formula & case & theory & remark & gallium-71 quadrupolar coupling C_Q [MHz] & electric field gradient asymmetry parameter \\
\hline
InGaZnO$_4$ in the amorphous state & Ga atom (bonded to 4 O; 2.98 Å from the defect) at interstitial H (charge -1; as H on metal; nearest metals Zn at 1.6 Å, In at 2.0 Å, Zn at 2.5 Å, Zn at 2.5 Å and Ga at 3.0 Å) & r2SCAN & such values missed their lab check; a learned potential made the glass; usually not the lowest form at this charge; the sign means little, as η is near 1 & 9.3 & 0.98 \\